Task: estimate the r²SCANh result for ordered MgS0.2Se0.8 (R3m).
Answer: calculated bandgap energy 3.89 eV